We ran LDA on Nb3Sb2 (R-3m) (external pressure of 4 GPa) and found that its mean density of states in a window of roughly ±0.2 eV centred on EF is 0.706 states/eV per atom.

When MgN4WZn2 (I-42m) is calculated with HSE06, the calculated bandgap energy is 3.55 eV.

We ran PBEsol on Hf3TiO8 (Cmmm) and found that its volume is 10.3 Å³/atom.

When Mg3Si2GeP6 (C2) is calculated with HSE06, the electron band mass is 0.23 m_e.

When CuInSn2O6 (R3) (+1% uniaxial strain along [11-20]) is calculated with r2SCAN (remark: doubtful: the average over energy may be far from the value at the Fermi level itself, and can even change the other way), the mean density of states in a window of roughly ±0.2 eV centred on EF is 0.708 states/eV per atom.

When Mg3V2S8 (R-3m) is calculated with HSE06, the calculated bandgap energy is 1.41 eV.

We ran r2SCAN on AgO3V (C2/m) and found that its strong optical absorption onset E_onset at 10 μm⁻¹ is 2.344 eV, its Im(ñ) at 589 nm is 0.086 and its index of refraction n for 193 nm light is 1.910.

When Zr3TiPd12 (P-3m1) is calculated with SevenNet-0 (machine-learned potential), the volume is 16.2 Å³/atom.

We ran MACE-MPA-0 (machine-learned potential) on AgAl5CoCu (P3m1) and found that its frequency of the lowest Γ-point optical mode (negative values denote imaginary frequencies) is 64.54 cm⁻¹.

When Ni2AuZn (P4/mmm) is calculated with LDA, the volume is 12.2 Å³/atom.

We ran SG4 on Pb2Mg2SSe3 (P4mm) (+1.5% biaxial strain in the (110) plane) and found that its mh* (harmonic average over directions) is 0.287 m_e, its strain energy is 4.378 meV per atom and its average in-plane normal stress (+ tensile, − compressive) is 1.895 GPa.

We ran PBEsol on CoH5Sr2 (I4mm) and found that its ΔHf is -0.52 eV per atom.

We ran PBEsol on TiWNi2Si2 (P21/m) (at 5 GPa) and found that its volume is 12.3 Å³/atom.

When GaIn5Te8 (I-4) (+3% [001] uniaxial strain) is calculated with r2SCAN, the calculated bandgap energy is 0.00 eV.

When Bi2Hf6Zn (P-62m) is calculated with LDA, the volume is 20.7 Å³/atom.

We ran PBEsol on FePtRhV (Pmmm) (external pressure of 3 GPa) (remark: doubtful) and found that its net magnetic moment μ is 0.42 μB per atom.

When RuPd4PtSi3 (Amm2) is calculated with HSE06, the volume is 14.1 Å³/atom.

In the lab, Ti2Rh (I4/mmm) shows a = 3.06, c = 9.81 Å (MoSi2 type, alloy with 30 at.% Rh). In the lab, Ti2Rh (phase not stated) shows a density of 6.76 g/cm³. When Ti2Rh (I4/mmm) is calculated with r2SCAN, the unit cell dimension a is 3.049 Å, the length of lattice vector c is 9.810 Å, the calculated density is 7.232 g/cm^3, the mean nearest-neighbor separation is 2.676 Å, the minimum distance from Ti to its nearest neighbors is 2.676 Å and the largest Ti–ligand distance in the first coordination shell is 3.320 Å.

We ran PBEsol+DMFT on Nb2CrB6 (P6/mmm) and found that its largest screened d-shell local moment in the paramagnetic phase is 1.150 μB, its max. d-shell μ_inst is 2.224 μB and its mass enhancement m*/m is 2.284.

When NSnTi2 (P6_3/mmc) ((0001) in-plane biaxial strain of +2%) is calculated with N12, the volume is 14.5 Å³/atom.

In the lab, unstrained AgAlSe2 (chalcopyrite, I-42d) shows a refractive index of 2.47. We ran HSE06 on chalcopyrite AgAlSe2 (I-42d) (+0.8% uniaxial strain along [110]) and found that its strong optical absorption onset E_onset at 10 μm⁻¹ is 3.902 eV, its optical reflectivity at a wavelength of 589 nm is 18.36 %, its index of refraction n for 589 nm light is 2.500, its Im(ñ) at 589 nm is 0.001, its index of refraction n for 193 nm light is 2.424 and its Im(ñ) at 193 nm is 1.613.

We ran r2SCAN on FeO6Pb2Ta (P4/mmm) (remark: not the ground state) and found that its volume is 12.9 Å³/atom.

We ran MACE-MPA-0 (machine-learned potential) on CoFe3Ni2Pt2 (Pmmm) and found that its frequency of the lowest Γ-point optical mode (negative values denote imaginary frequencies) is 98.48 cm⁻¹.

When AlCu3Ni (I4mm) (external pressure of 2.5 GPa) is calculated with r2SCAN, the unit cell dimension a is 2.928 Å, the length of lattice vector c is 13.47 Å, the calculated density is 7.944 g/cm^3, the mean nearest-neighbor separation is 2.456 Å, the minimum distance from Cu to its nearest neighbors is 2.445 Å and the largest Cu–ligand distance in the first coordination shell is 2.928 Å.